First-principles data

orthorhombic LaFeO3 [No. 63], (310)-oriented surface | r²SCAN | specific surface energy: 0.82 J/m²
cubic ZnGa2S4 [No. 227], (111)-oriented surface | r²SCAN (remark: may be polar) | specific surface energy: 0.92 J/m²
hexagonal Fe3Ni [No. 194], (10-13)-oriented surface | r²SCAN | specific surface energy: 2.35 J/m²
cubic MgTe [No. 216], (100)-oriented surface | r²SCAN | specific surface energy: 0.55 J/m²
orthorhombic Be15SiB2C6 [No. 44], (011)-oriented surface | r²SCAN | specific surface energy: 1.48 J/m²
orthorhombic KLaTc2O6 [No. 31], (100)-oriented surface | r²SCAN | specific surface energy: 1.24 J/m²
tetragonal Co2TiIn [No. 123], (110)-oriented surface | r²SCAN | specific surface energy: 1.79 J/m²
hexagonal Sc3N [No. 182], (11-20)-oriented surface | r²SCAN | specific surface energy: 1.45 J/m²
monoclinic GeO2 [P21/c], (111) surface | r²SCAN | specific surface energy: 1.36 J/m²
tetragonal Mn2Ru2Al [No. 139], (105)-oriented surface | r²SCAN | specific surface energy: 2.22 J/m²
tetragonal Al2SiSe [No. 122], (211)-oriented surface | r²SCAN | specific surface energy: 0.85 J/m²
tetragonal ThCr2Si2 [No. 139], (112)-oriented surface | r²SCAN | specific surface energy: 1.69 J/m²
tetragonal PtThO [No. 129], (001)-oriented surface | r²SCAN | specific surface energy: 1.00 J/m²
monoclinic BiAuO2 [No. 12], (20-1)-oriented surface | r²SCAN | specific surface energy: 0.35 J/m²
cubic FeN [No. 216], (331)-oriented surface | r²SCAN (remark: may be polar) | specific surface energy: 1.75 J/m²
ZrN [P63/mmc], (10-11) surface | r²SCAN | specific surface energy: 2.19 J/m²
cubic NaWO3 [No. 221], (211)-oriented surface | r²SCAN | specific surface energy: 1.45 J/m²
orthorhombic Sc3CoAs2 [No. 62], (102)-oriented surface, treated as non-magnetic | r²SCAN | specific surface energy: 1.47 J/m²
triclinic MgSc2NbO5N [No. 1], (011)-oriented surface | r²SCAN | specific surface energy: 1.51 J/m²
double perovskite Ca2ScSbO6, (001)-oriented surface | r²SCAN | specific surface energy: 1.39 J/m²
orthorhombic Ba2Ge [No. 62], (210)-oriented surface | r²SCAN | specific surface energy: 0.54 J/m²
orthorhombic Fe6GaAl5 [No. 65], (010)-oriented surface | r²SCAN | specific surface energy: 1.81 J/m²
ScTi4Co3Pd12 [R3m], (10-14) surface | r²SCAN | specific surface energy: 1.92 J/m²
hexagonal Sc3Pt2In3 [No. 189], (21-31)-oriented surface | r²SCAN | specific surface energy: 1.36 J/m²
Fe3Co2Be [P4/mmm], (102) surface | r²SCAN | specific surface energy: 2.69 J/m²
MgBeB4C4 [Cm], (100) surface | r2SCAN+rVV10 (remark: may be polar) | specific surface energy: 1.65 J/m²
Tl2Sb2SeS3 [P-1], (201) surface | r2SCAN+rVV10 | specific surface energy: 0.27 J/m²
cubic PbNiO3 [No. 227], (311)-oriented surface | r²SCAN (remark: perhaps lowered by a distortion) | specific surface energy: 0.09 J/m²
orthorhombic LaAsS [No. 62], (101)-oriented surface | r2SCAN+rVV10 | specific surface energy: 0.78 J/m²
Bi5Fe7O18 [C2], (100) surface | r²SCAN | specific surface energy: 0.99 J/m²
orthorhombic Co2NiB2 [No. 65], (131)-oriented surface | r²SCAN | specific surface energy: 2.38 J/m²
hexagonal Fe3GaSb2 [No. 191], (0001)-oriented surface | r²SCAN | specific surface energy: 0.62 J/m²